{"compound": "tetragonal Ba3Fe2O5Te", "space_group": "P4/mmm", "method": "r2SCAN", "spacing between the uppermost valence band and the next one of like spin [eV]": 0.00}
{"compound": "monoclinic CaMo(PO4)2", "space_group": "C2/m", "method": "r2SCAN+U", "spacing between the uppermost valence band and the next one of like spin [eV]": 0.55}
{"compound": "NiFe2(PO4)2", "space_group": "P21/c", "method": "r2SCAN+U", "spacing between the uppermost valence band and the next one of like spin [eV]": 0.00, "splitting between the highest spin-up and highest spin-down valence states [eV]": 0.02}
{"compound": "trigonal LiMnTiF6", "space_group": "P321", "method": "r2SCAN+U", "spacing between the uppermost valence band and the next one of like spin [eV]": 0.00, "splitting between the highest spin-up and highest spin-down valence states [eV]": 1.48}
{"compound": "Na2Mn2Se3", "space_group": "C2/c", "method": "r2SCAN", "spacing between the uppermost valence band and the next one of like spin [eV]": 0.00}
{"compound": "CdCoBr4", "space_group": "C2221", "method": "r2SCAN+U+rVV10", "spacing between the uppermost valence band and the next one of like spin [eV]": 0.01}
{"compound": "orthorhombic Mg2PuIrO8", "space_group": "Cmmm", "method": "r2SCAN", "spacing between the uppermost valence band and the next one of like spin [eV]": 0.30}
{"compound": "Ba3MnTa4O15", "space_group": "P4/mbm", "method": "r2SCAN+U", "spacing between the uppermost valence band and the next one of like spin [eV]": 0.00}
{"compound": "orthorhombic LiHgZn2F8", "space_group": "Cmmm", "method": "r2SCAN", "spacing between the uppermost valence band and the next one of like spin [eV]": 0.00}
{"compound": "orthorhombic TbFe(CN)6·4H2O", "space_group": "Cmcm", "method": "r2SCAN+rVV10", "spacing between the uppermost valence band and the next one of like spin [eV]": 0.02}
{"compound": "rhombohedral Ca3EuI8", "space_group": "R-3m", "method": "r2SCAN+rVV10", "spacing between the uppermost valence band and the next one of like spin [eV]": 0.00, "splitting between the highest spin-up and highest spin-down valence states [eV]": 2.52}
{"compound": "monoclinic Bi2NiTiO6", "space_group": "P2_1/c", "method": "r2SCAN+U", "spacing between the uppermost valence band and the next one of like spin [eV]": 0.00}
{"compound": "monoclinic Ca2CuWO6", "space_group": "P2_1/c", "method": "r2SCAN", "spacing between the uppermost valence band and the next one of like spin [eV]": 0.00}
{"compound": "trigonal CaZnVF6", "space_group": "P-31c", "method": "r2SCAN+U", "spacing between the uppermost valence band and the next one of like spin [eV]": 0.00}
{"compound": "lammerite (copper(II) orthoarsenate)", "method": "r2SCAN", "spacing between the uppermost valence band and the next one of like spin [eV]": 0.00}
{"compound": "monoclinic Mn3Sb(PO4)4", "space_group": "Pm", "method": "r2SCAN+U", "spacing between the uppermost valence band and the next one of like spin [eV]": 0.15}
{"compound": "Tl2ZnVF6", "space_group": "Fm-3m", "method": "r2SCAN+U", "spacing between the uppermost valence band and the next one of like spin [eV]": 0.00, "splitting between the highest spin-up and highest spin-down valence states [eV]": 2.80}
{"compound": "Ba3PaF10", "space_group": "Cmcm", "method": "r2SCAN", "spacing between the uppermost valence band and the next one of like spin [eV]": 0.00}
{"compound": "monoclinic SrCoPaO5", "space_group": "C2/c", "method": "r2SCAN+U", "spacing between the uppermost valence band and the next one of like spin [eV]": 0.00}
{"compound": "orthorhombic ZnCoCl4", "space_group": "C222_1", "method": "r2SCAN+U+rVV10", "spacing between the uppermost valence band and the next one of like spin [eV]": 0.07}
{"compound": "orthorhombic BaLu2CoO5", "space_group": "Pnma", "method": "r2SCAN+U", "spacing between the uppermost valence band and the next one of like spin [eV]": 0.00}
{"compound": "triclinic WSe6AtCl6", "space_group": "P-1", "method": "r2SCAN+rVV10", "spacing between the uppermost valence band and the next one of like spin [eV]": 0.74}
{"compound": "monoclinic MnGa2Br6Cl2", "space_group": "C2/m", "method": "r2SCAN+U+rVV10", "spacing between the uppermost valence band and the next one of like spin [eV]": 0.14}
{"compound": "monoclinic strontium manganese trioxide", "space_group": "C2/c", "method": "r2SCAN+U", "spacing between the uppermost valence band and the next one of like spin [eV]": 0.07}